Calculated properties

formula, case, functional, remark, result
amorphous In-Ga-Zn oxide (In:Ga:Zn = 3:1:2), "O atom (bonded to 2 In and 2 Zn at 2.05 to 2.16 Å), defect-free, quenched sample 7", r²SCAN with semicore states, such values missed their lab check; a learned potential made the glass, C_Q (e²qQ/h) of ¹⁷O -3.00 MHz
beta-Si₃N₄, "Pd_{Si}, most favourable atomic arrangement for each defect charge", r²SCAN, not checked against measurements, "ΔV_rel (q = -2, E_F = E_V) 13.8 Å^3; trace of the relaxation volume tensor for q = -2, E_F at the CBM 9.2 Å^3"
amorphous In-Ga-Zn oxide (In:Ga:Zn = 2:1:2), "Zn atom (bonded to 5 O at 1.94 to 2.47 Å), defect-free, quenched sample 1", HSE06 on r²SCAN geometries, such values missed their lab check; a learned potential made the glass, nuclear quadrupole coupling constant C_Q of ⁶⁷Zn 43.7 MHz
reactant complex of the gas-phase ligand exchange Pt(acac)2 + Zn(C2H5)2 → Pt(C2H5)(acac) + Zn(C2H5)(acac), singlet; acac: acetylacetonate, r²SCAN-D4//ωB97X-D3(BJ), not checked against measurements, "H_rel (298 K, separated reactants as zero) -54.2 kJ mol⁻¹"